Simulation summary

At the r2SCAN on r2SCAN+rVV10 geometries level, a surface Hf atom (bonded to 6 O, and to N of the adsorbate; 1.9 Å below the adsorbate-free surface's top heavy atom) beside reacted Hf(NMe2)4 (split into C6H19HfN3 (with H from the slab, on Hf and O) and C2H7N (with H from the slab, with no bond to the surface)) on (-111) face of monoclinic-phase HfO2 hydroxylated to 2.3 terminal and 2.3 bridging OH nm⁻² with 2.3 coadsorbed H2O nm⁻² (at a coverage of 0.76/nm²) (remark: other products may be lower) shows a Bader atomic charge q(Hf) in the electronic ground state of 2.61 e and a q_Bader(Hf) with the core hole (hole charge included) of 2.73 e.